Simulation summary

Q: What does scalar-relativistic MP2 give for a free pair of neutral aluminum and technetium atoms (lowest state found, referenced to the free atoms) (remark: not checked against measurements)?
A: The interaction energy at a separation of 1.2 Å is 39.69 eV, the interaction energy at a separation of 1.3 Å is 25.14 eV, the interaction energy at a separation of 1.4 Å is 15.63 eV, the interaction energy at a separation of 1.6 Å is 5.249 eV, the interaction energy at a separation of 1.8 Å is 0.804 eV and the interaction energy at a separation of 2 Å is -0.498 eV.

Task: estimate the scalar-relativistic r2SCAN result for an isolated pair of neutral Pd and Pb atoms (lowest electronic state found, relative to the separate atoms) (remark: not checked against measurements).
Answer: interaction energy at a separation of 0.9 Å 498.9 eV, interaction energy at a separation of 1 Å 317.4 eV and interaction energy at a separation of 1.1 Å 205.3 eV

Task: estimate the scalar-relativistic ωB97M-V result for an isolated pair of neutral Rb and Xe atoms (lowest electronic state found, relative to the separate atoms) (remark: not checked against measurements).
Answer: interaction energy at a separation of 3.5 Å 0.128 eV, interaction energy at a separation of 3.75 Å 0.067 eV and interaction energy at a separation of 4 Å 0.039 eV

Task: estimate the scalar-relativistic Hartree-Fock result for a free pair of neutral magnesium and molybdenum atoms (lowest state found, referenced to the free atoms) (remark: not checked against measurements).
Answer: interaction energy at a separation of 1.8 Å 6.588 eV, interaction energy at a separation of 2 Å 3.646 eV, interaction energy at a separation of 2.2 Å 2.002 eV, interaction energy at a separation of 2.4 Å 1.055 eV, interaction energy at a separation of 2.6 Å 0.519 eV and interaction energy at a separation of 2.8 Å 0.229 eV

Q: What does scalar-relativistic LDA give for a free pair of neutral niobium and tantalum atoms (lowest state found, referenced to the free atoms) (remark: not checked against measurements; lacks spin-orbit coupling, which matters here)?
A: The interaction energy at a separation of 1.8 Å is -4.150 eV and the interaction energy at a separation of 2 Å is -6.316 eV.

Task: estimate the scalar-relativistic CCSD(T) result for an isolated pair of neutral He and B atoms (lowest electronic state found, relative to the separate atoms) (remark: not checked against measurements).
Answer: interaction energy at a separation of 1.2 Å 2.277 eV, interaction energy at a separation of 1.3 Å 1.805 eV, interaction energy at a separation of 1.4 Å 1.434 eV, interaction energy at a separation of 1.5 Å 1.129 eV, interaction energy at a separation of 1.6 Å 0.877 eV and interaction energy at a separation of 1.8 Å 0.507 eV

Task: estimate the scalar-relativistic PBE0 result for a free pair of neutral scandium and barium atoms (lowest state found, referenced to the free atoms) (remark: not checked against measurements).
Answer: interaction energy at a separation of 0.6 Å 1066.5 eV, interaction energy at a separation of 0.7 Å 634.6 eV, interaction energy at a separation of 0.8 Å 405.2 eV, interaction energy at a separation of 0.9 Å 271.0 eV, interaction energy at a separation of 1 Å 183.1 eV and interaction energy at a separation of 1.1 Å 122.4 eV

Task: estimate the scalar-relativistic Hartree-Fock result for an isolated pair of neutral Na and Bi atoms (lowest electronic state found, relative to the separate atoms) (remark: not checked against measurements).
Answer: interaction energy at a separation of 0.25 Å 8722.8 eV, interaction energy at a separation of 0.3 Å 5621.8 eV, interaction energy at a separation of 0.35 Å 3806.3 eV, interaction energy at a separation of 0.4 Å 2673.2 eV, interaction energy at a separation of 0.45 Å 1921.0 eV and interaction energy at a separation of 0.5 Å 1403.6 eV